Computed values

Al1 C3 N1 Si3 (P3m1, trigonal) | r²SCAN | energy of formation -0.60 eV/atom
F4 Pt1 Ti1 (Pmma, orthorhombic) | r²SCAN+U | energy of formation -2.56 eV/atom
Ba3(BO3)Br3 (P-1) | HSE06 | calculated least direct gap 5.55 eV
O5 Pb2 Zr1 (P2₁/c, monoclinic) | r²SCAN+rVV10 | density 8.52 g/cm³ | energy above competing phases 58 meV/atom | cohesive energy 5.39 eV/atom
Bi2 Ga1 Sn1 Te6 (P3m1, trigonal) | r²SCAN+rVV10 | energy of formation -0.25 eV/atom
Cu4 Sn1 Te4 (P-1, triclinic) | r²SCAN+rVV10 | energy of formation -0.10 eV/atom
S1 Sn1 (P2₁3, cubic) | r²SCAN+rVV10 | net moment 0.00 μB/atom
Al1 P1 Si1 (P3m1, trigonal) | r²SCAN | net moment 0.00 μB/atom
As1 O6 Sc3 (P-1, triclinic) | r²SCAN+rVV10 | calculated least direct gap 3.40 eV
Cd4TlBiAs4 (P2/m), (001) surface | r²SCAN | surface energy 0.34 J/m2
Be2 Co1 Mn1 Ni3 Si1 (P4/nmm, tetragonal) | r²SCAN | energy of formation -0.44 eV/atom
Mo1 S2 (P-6m2, hexagonal) | evGW0 | calculated band gap 1.80 eV
In1 O2 Ta1 (P2₁/c, monoclinic) | r²SCAN | energy of formation -2.10 eV/atom
B6 Be2 Nb3 Ti1(20-21) slab (P6/mmm, hexagonal) | r²SCAN | surface energy 2.99 J/m2
Ra2 Sb1 (I4/mmm, tetragonal) | r²SCAN+rVV10 | bulk modulus 24 GPa
orthorhombic SnWO₄ | r²SCAN+rVV10 | energy of formation -2.07 eV/atom; vs measured: SnWO4 (phase not stated): formation enthalpy = -1163 kJ/mol (298 K)